Computed values

We ran r2SCAN+rVV10 on the reaction Si-O + H2O → Si-OH + H-O of one molecule with one Si-O bond in amorphous Y₂Si₂O₇ network (single typical site, bond length 1.66 Å, target Si coordination: 4 O, leaving O coordination: 1 Si and 2 Y, angles to the bond at O: 99°, 126°) (remark: barely checked against measurements; a learned potential made the glass; other bonds change too; probably about 0.2 eV too low, to judge by coupled cluster on molecules; the search is unsure in glasses with a metal; a higher saddle may lie on the way) and found that its transition-state energy (relative to the free gas and the empty glass) is 1.18 eV. When the aqueous oxidation of the Si-Si bond of SiH3-SiH3 (a cluster model of silicon) by H2O2 with HF (one-step oxidation mechanism, with 3 additional explicit waters, etchant as a preformed complex at 1 M) is calculated with LC-ωPBE-D3(BJ)/SMD//B3LYP-D4 (remark: this method missed its lab check), the Gibbs energy barrier at 25 °C (largest rise from the reactants or any minimum reached first) is 151.6 kJ/mol and the log10 of the Eyring rate per bond in s⁻¹ (25 °C, 1 mol/L of preassociated etchant) is -13.8. We ran HSE06 ΔSCF on r2SCAN geometries on a Zn atom (with a share of the trapped electrons; neighbours O at 1.95, 2.03 and 2.03 Å; nearest metal Zn at 2.40 Å; 1.72 Å from the defect) at an O vacancy (charge 0; the missing O was bonded to 1 In, 1 Ga and 2 Zn; nearest metals Zn at 1.6 Å, Zn at 1.7 Å, In at 2.1 Å, Ga at 2.9 Å and Ga at 3.7 Å) in amorphous In-Ga-Zn oxide (In:Ga:Zn = 1:1:2) (remark: not checked against measurements; a learned potential made the glass; includes a lasting rearrangement of the glass) and found that its core-level Zn 2p binding-energy shift (relative to its element's mean in the defect-free film) is -0.46 eV. We ran r2SCAN+rVV10 on the reaction Ru(tmm)(CO)3 → Ru(tmm)(CO)2* + CO* (Ru(tmm)(CO)3 = tricarbonyl(trimethylenemethane)ruthenium) at a full inhibitor layer of ethanethiol (bound by EtSH → C2H5S* + ½ H2; 6.3 per nm²), less one molecule per cell, on bare Ru(0001) (1.57 nm² cell) (remark: not checked against measurements; a spectator ligand has slipped on or left its metal; the inhibitors move aside, over an unknown barrier) and found that its reaction energy (from the separated reactants to the adsorbed products) is 0.15 eV. We ran r2SCAN+rVV10//rev-vdW-DF2 on SiCH₃ on Si-precovered (16.1 nm⁻²), Si-terminated CoSi₂(111) (surface cell area 1.12 nm²) (remark: the same calculation in rev-vdW-DF2 missed its lab check on clean surfaces) and found that its formation energy (against CH4(g), SiH4(g) and H2(g)) is 0.13 eV and its change in adsorption energy from the clean surface (positive if weaker) is 0.95 eV. We ran B2GP-PLYP-D3(BJ)//ωB97X-D3(BJ) on the gas-phase dissociation SbH2(SiMe3) → SbH2 + SiMe3 (remark: not checked against measurements) and found that its bond dissociation energy at 0 K is 2.62 eV. When SiHF₂(ads) → SiF₂(ads) + H(ads) on NiSi(010) (Ni/Si termination, b < a < c) is calculated with harmonic transition-state theory on RPBE//rev-vdW-DF2, the log10 of the forward rate constant in s⁻¹ (200 °C) is 10.6, the log10 of the forward rate constant in s⁻¹ (300 °C) is 11.1, the log10 of the forward rate constant in s⁻¹ (400 °C) is 11.4 and the log10 of the backward rate constant in s⁻¹ (300 °C, per site at unit coverages) is 7.4. When interstitial H near the interface of nitrided SiO2 on the polar faces of 4H-SiC (4.9 Å into the 4H-SiC from interface 1, the Si face, (0001), of 4H-SiC against nitrided SiO2, bonded to 1 C + 1 Si at charge +1, bonded to 2 Si at charge -1) is calculated with r²SCAN (remark: one site in one model; its depth differs with its charge; the same calculation in HSE06 missed its lab check), the transition level above valence band of 4H-SiC (+1/-1) is 1.55 eV. When the decomposition of chemisorbed or physisorbed AlH(CH₂CHCH₂) to surface-bound Al(CH₂CHCH₂) and H on Al/Ni-terminated NiAl(110) is calculated with harmonic transition-state theory on rev-vdW-DF2 (remark: this method missed its lab check on barriers), the log10 of the forward rate constant in s⁻¹ (200 °C) is 12.4, the log10 of the forward rate constant in s⁻¹ (300 °C) is 12.6, the log10 of the forward rate constant in s⁻¹ (400 °C) is 12.7 and the log10 of the backward rate constant in s⁻¹ (300 °C, per site at unit coverages) is 11.3. When the scission of the Si-N bond of Si(NH₂)₂F-NHSiH₃ (a Si3N4 model cluster) by HF₂⁻ in aqueous solution (1 further explicit water, etchant at 1 mol/L, associative path) is calculated with ωB97M-V/C-PCM//B3LYP-D4 (remark: this method missed its lab check; the change with temperature is unreliable; probably overstates the barrier, as another protonated group would leave first; with so few waters the separated reactants lie too high, so the etchant seems too reactive; ωB97M-V's Si-N barriers are far below those from measured etch rates), the log10 of the Eyring rate per bond in s⁻¹ (80 °C, 1 mol/L of etchant) is 4.8. When one Sc atom on free-standing graphene with a six-atom hole (one ring) whose 6 rim atoms are replaced by N (where it lands) is calculated with r2SCAN+rVV10 (remark: this method missed its lab check), the distance from the sheet's mid-plane is 0.00 Å. When Gd-doped wurtzite AlN with Gd on 16.7% of cation sites ((0001) epitaxial film, -2% biaxial strain, alloy modeled by one Al₄₀Gd₈N₄₈ SQS) is calculated with r²SCAN (remark: not checked against measurements), the lattice constant a is 3.168 Å and the lattice constant c is 5.190 Å.